{"compound": "Ge3TeSe2", "space_group": "R3m", "method": "r²SCAN+D4", "ρ_calc [g cm⁻³]": 5.45, "decomposition energy (negative if stable) [meV per atom]": 10}
{"compound": "NaBeSb", "space_group": "P6_3/mmc, #194", "method": "r²SCAN+rVV10", "ρ_calc [g cm⁻³]": 3.74, "decomposition energy (negative if stable) [meV per atom]": 5, "cohesive energy [eV per atom]": 2.89, "experiment": "density = 3.71 g/cm³ (Ni2In type, directly measured density)"}
{"compound": "Ti3Mo2As4", "space_group": "Cm, #8", "method": "DFT (r2SCAN)", "ρ_calc [g cm⁻³]": 6.58, "decomposition energy (negative if stable) [meV per atom]": 41, "cohesive energy [eV per atom]": 4.83, "DOS at the Fermi level [per eV per atom]": 0.25}
{"compound": "RbGeSb", "space_group": "P63mc", "system": "no spin", "method": "r²SCAN+rVV10", "ρ_calc [g cm⁻³]": 4.63, "cohesive energy [eV per atom]": 2.88}
{"compound": "SrPtSi3", "space_group": "I4mm, #107", "method": "DFT (r2SCAN)", "ρ_calc [g cm⁻³]": 6.59, "decomposition energy (negative if stable) [meV per atom]": -33, "cohesive energy [eV per atom]": 4.99, "DOS at the Fermi level [per eV per atom]": 0.30}
{"compound": "α-Fe2O3", "space_group": "R-3c", "method": "r²SCAN+rVV10", "ρ_calc [g cm⁻³]": 5.37, "decomposition energy (negative if stable) [meV per atom]": -89, "cohesive energy [eV per atom]": 5.41, "experiment": "density = 5.3 g/cm³ (native mineral), cohesive energy = 4.9479 eV per atom (hexagonal, 0 K)"}
{"compound": "GdZnIn", "space_group": "P6_3/mmc, #194", "method": "DFT (r2SCAN)", "ρ_calc [g cm⁻³]": 8.15, "decomposition energy (negative if stable) [meV per atom]": 30, "cohesive energy [eV per atom]": 3.16, "DOS at the Fermi level [per eV per atom]": 0.43}
{"compound": "FrPbI3", "space_group": "Pnma, #62", "method": "r²SCAN+rVV10", "ρ_calc [g cm⁻³]": 5.63, "decomposition energy (negative if stable) [meV per atom]": 24}
{"compound": "Sc4Hf6Ni9", "space_group": "P4/m, #83", "system": "spin polarization neglected", "method": "DFT (r2SCAN)", "ρ_calc [g cm⁻³]": 9.45, "cohesive energy [eV per atom]": 5.42, "DOS at the Fermi level [per eV per atom]": 0.743}
{"compound": "double perovskite Sr2CoIrO6", "space_group": "C2/m", "method": "DFT (r2SCAN)", "ρ_calc [g cm⁻³]": 7.20, "decomposition energy (negative if stable) [meV per atom]": 4, "cohesive energy [eV per atom]": 5.21, "DOS at the Fermi level [per eV per atom]": 0.15}
{"compound": "Ti5Al2", "space_group": "Cmmm, #65", "method": "DFT (r2SCAN)", "ρ_calc [g cm⁻³]": 4.13, "decomposition energy (negative if stable) [meV per atom]": 101, "cohesive energy [eV per atom]": 4.59, "DOS at the Fermi level [per eV per atom]": 0.79}
{"compound": "W4Co11Al5", "space_group": "I4/m", "method": "DFT (r2SCAN)", "ρ_calc [g cm⁻³]": 10.21, "decomposition energy (negative if stable) [meV per atom]": 52, "cohesive energy [eV per atom]": 5.31, "DOS at the Fermi level [per eV per atom]": 0.23}